DFT results

YTe2 (P4/nmm, no. 129) was studied in r²SCAN+rVV10, where its density equals 6.56 g/cm3, its decomposition energy (negative if stable) equals 45 meV/atom, its cohesive energy Ec equals 4.47 eV atom⁻¹ and its N(EF) equals 0.16 per eV per atom.